Simulation summary

Within rev-vdW-DF2, HCHO(ads) on Ni2Al3(10-11) with Al termination (remark: this method missed its lab check) is found to have an adsorption energy (negative if bound) of -2.61 eV and a formation energy (against CH4(g), H2O(g) and H2(g)) of -0.27 eV.
Within r2SCAN with a full core hole, an O atom (neighbours Ga at 1.85 Å (which has 4 O), In at 2.15 Å (6 O), In at 2.17 Å (5 O), In at 2.31 Å (6 O)) in amorphous indium gallium zinc oxide with an atomic ratio of In:Ga:Zn = 10:1:1 (quenched, defect-free, sample ID 5, 1 eV broadening applied, energy calibrant: measured ZnO peak) (remark: not checked against measurements; a learned potential made the glass) is found to have a peak cross-section of the O K-edge absorption (1st of 2 peaks) of 1.26 Mb and a peak cross-section of the O K-edge absorption (2nd of 2 peaks) of 0.73 Mb.
the gas-phase dissociative electron attachment e⁻ + SiMe3(hfac) → SiMe2(hfac)⁻ + CH3 (hfac: hexafluoroacetylacetonato) was studied in B2GP-PLYP-D3(BJ)//ωB97X-D3(BJ) (remark: not checked against measurements), where its thermochemical threshold energy at 0 K equals -0.22 eV.
Within GGA-PBEsol, the band of the umbrella of SiH3 bonded to C (one mode per cell) at the reacting site after the step Si2H6(g) → SiH3* + SiH3* (at the two atoms of one dimer (bare Si and bare C)) on otherwise H-covered Si(001)-2×1 (2.4 nm² cell) (remark: not checked against measurements; the product may have lower forms; rough, from few k-points) is found to have an infrared intensity (per cell, summed over both in-plane directions) of 42 km/mol.
Within r2SCAN+rVV10//rev-vdW-DF2, the loss of one H atom from adsorbed CH3OH to the Ru(0001) surface, leaving CH3O* and H*, at a C2H5 precoverage of 5.9 per nm² (slab cell with a surface area of 1.02 nm²) (remark: the same calculation in rev-vdW-DF2 missed its lab check on clean surfaces' barriers; it binds differently on the clean surface) is found to have an energy of the transition state less that on the clean surface, both relative to the gas of 0.56 eV.
Within HSE06 on r2SCAN geometries, nitrogen on the silicon sublattice at the C-core 30° Shockley partial dislocation in SiC in F-43m (Burgers vector 1/6⟨112⟩, line along ⟨110⟩, glide plane (111), core structure: glide set, with its core atoms paired along the line, one defect per 12.3 Å of line) (remark: the same calculation in r2SCAN missed its lab check in Si) is found to have a binding energy to the dislocation (positive if they attract, Fermi level 0.53 eV above the valence band) of 0.83 eV and a binding energy to the dislocation (positive if they attract, Fermi level 2.23 eV above the valence band) of 1.97 eV.
An O atom (bonded to 4 In; 3.36 Å from the defect) at an O vacancy (charge 0; the missing O was bonded to 3 In; nearest metals In at 1.7 Å, In at 2.3 Å, In at 2.5 Å, In at 3.0 Å and In at 3.2 Å) in amorphous In-Zn oxide (In:Zn = 2:1) was studied in r²SCAN (remark: not checked against measurements; a learned potential made the glass; the structure isn't a minimum in HSE06; with the core hole its sign may differ), where its initial-state O 1s binding-energy shift (relative to its element's mean in the defect-free film) equals 0.39 eV and its initial-state O 1s binding-energy shift (relative to the same atom without the defect) equals -0.03 eV.
Within HSE, the beryllium-vacancy pair (Be_{C}–Vac_{C}) in C in Fd-3m (charge -1, spin 1/2, about Cs symmetry, nucleus: C with 3 C at 1.51 to 1.53 Å and 1 Be at 1.74 Å, 4.02 Å from the atom with the most spin) is found to have an isotropic ¹³C hyperfine coupling a of 39.5 MHz, an axial ¹³C hyperfine coupling b (A∥ = a + 2b) of 7.56 MHz, a net spin on the atom (in its Voronoi cell) of 0.061 electrons, a net s spin on the atom (in its PAW sphere) of 0.007 electrons and a net p spin on the atom (in its PAW sphere) of 0.041 electrons.
Fluorine in an interstitial position (F_{i}) in sapphire (Al2O3) (+1 charge state, 1 × 10²⁰ defects per cm³, excluding phonon scattering by free carriers) was studied in HSE06 (partly with r2SCAN force constants) + T-matrix and Boltzmann transport (remark: the same calculation in r2SCAN missed its lab check on dopants that give free carriers; the defect's scattering is probably a little low), where its mean phonon-defect scattering rate from the force-constant change alone (2 THz) equals 2.6 ns⁻¹, its mean phonon-defect scattering rate from the force-constant change alone (3 THz) equals 22 ns⁻¹, its mean phonon-defect scattering rate from the force-constant change alone (4 THz) equals 170 ns⁻¹, its mean phonon-defect scattering rate from the force-constant change alone (6 THz) equals 120 ns⁻¹, its mean phonon-defect scattering rate from the force-constant change alone (8 THz) equals 120 ns⁻¹ and its mean phonon-defect scattering rate from the force-constant change alone (12 THz) equals 140 ns⁻¹.
Within LAK on r2SCAN geometries, cubic SrTiO3 (Pm-3m) containing 1.0×10²¹ cm⁻³ substitutional F on O sites (2.08% site fraction) (periodic charge-neutral doping, pristine r2SCAN lattice constants, SOC not included) (remark: not checked against measurements; forms that distort the whole host were lower) is found to have a shift on doping of the lowest level into which the valence band edge splits of -0.228 eV, a spectral weight of the lowest level into which the valence band edge splits of 15 %, a shift on doping of the second-lowest level into which the valence band edge splits of -0.055 eV, a spectral weight of the second-lowest level into which the valence band edge splits of 49 %, a shift on doping of the third-lowest level into which the valence band edge splits of 0.011 eV and a spectral weight of the third-lowest level into which the valence band edge splits of 33 %.
Within GGA-PBEsol, Si diffusion along the Σ11 (332)[1-10] symmetric tilt grain boundary in bcc W (remark: the same calculation in r2SCAN missed its lab check) is found to have a segregation energy from its most stable site in bulk W (negative if bound) of -1.09 eV.
the second saddle point along the path for aqueous-phase Si–N cleavage by OH⁻ in a SiF3–N(SiH3)2 cluster representing silicon nitride (6 further explicit waters, etchant at 1 mol/L, associative path; at this point: Si-O forms) was studied in ωB97M-V/SMD//B3LYP-D4, where its Si-N Wiberg bond order (bond to the leaving group) equals 0.64, its intrinsic atomic orbital charge on the central Si equals 1.92 e, its intrinsic atomic orbital charge on the leaving N equals -1.34 e and its Si-O Wiberg bond order (forming bond) equals 0.18.
gaseous MoO2Cl(NH2) (name: amidochlorodioxomolybdenum) was studied in G0W0@ωB97X-D3(BJ)//ωB97X-D3(BJ) (remark: not checked against measurements), where its binding energy of occupied level 13 (counted from the highest, with levels of like energy grouped) equals 24.7 eV, its binding energy of occupied level 14 (counted from the highest, with levels of like energy grouped) equals 27.5 eV and its binding energy of occupied level 15 (counted from the highest, with levels of like energy grouped) equals 28.4 eV.
Ru(EtCp)2 adsorbed on bare NiSi(010), in the setting Pnma, whose b is the shortest axis (coverage 0.44 per nm², intact) was studied in rev-vdW-DF2 (remark: partly dissociated, with a bond stretched by over 18%; the thin slab distorts; the surface is metastable, as it has a lower form), where its shortest bond from adsorbate Ru to surface Si equals 2.35 Å.
Within r²SCAN, scandium diffusion by exchange with a vacancy in Mo3Al in Pm-3n (substitutional on the Mo site, paired with V_Mo) is found to have a Bader charge of Sc (at the transition state) of 1.28 e, a magnetic moment of Sc (at the transition state) of 0 μB, a relaxation volume (at the transition state) of 4.2 Å³, a shortest Sc-Mo distance (at the transition state) of 2.55 Å and a shortest Sc-Al distance (at the transition state) of 2.75 Å.
Ge_Ti substitutional defect in amorphous TiB2 (averaged over the different sites) was studied in r²SCAN (remark: a learned potential made the glass), where its Bader charge of Ge equals 0.19 e, its Bader volume of Ge equals 14.4 Å³, its magnetic moment of Ge equals 0 μB and its distance from Ge to its nearest atom equals 2.22 Å.